DFT results

SevenNet-l3i5 (machine-learned potential) gives rubidium scandium silver fluoride (Rb$_2$ScAgF$_6$) in R$\bar{3}$, rhombohedral an average volume per atom of 18.0 Å^3/atom. EAM (force field) gives a (101) slab of Co-Cu-Al compound Co$_2$Cu$_2$Al in I4/mmm, tetragonal (8.2 Å slab) a surface energy per unit area of 1.62 J m-2. PET-OMat-S (machine-learned potential) gives a tin-on-germanium substitution (site 2 of 3) in calcium platinum nickel germanide (Ca$_2$Pt$_3$NiGe$_4$) in C222, orthorhombic (sublattice concentration 1/12) an energy of substitution of 0.23 eV. SOGGA gives a germanium-on-tantalum substitution in Ta-Co compound Ta$_2$Co in I4/mcm, tetragonal (sublattice concentration 1/16) (remark: doubtful: it includes the strain energy of another functional's geometry) an energy of substitution of 0.27 eV. PBEsol gives the (111) surface of NpH2 in Fm-3m (8.9 Å film) (remark: not the ground state) a net magnetic moment μ of 1.34 μB/atom. HSE06 predicts that a neutral lithium interstitial defect in Ge$_{11}$Si in P31m, trigonal (72-site supercell, μ_Ge at the Ge-rich limit) (remark: doubtful: it includes the strain energy of another functional's geometry) has an E$_{form}$ of 0.39 eV. PBEsol predicts that Sc2ZnN in Cmcm (remark: without LO-TO splitting) has a highest optical phonon frequency at Γ of 480 cm-1. HISS gives Nb2CoNi3 in P63/mmc a density of states N(E) averaged over approximately E$_F$ ± 0.4 eV of 0.413 states/eV per atom, a near-E$_F$ spin polarization of 1.06 % and a largest atomic spin magnetic moment of 2.042 μB.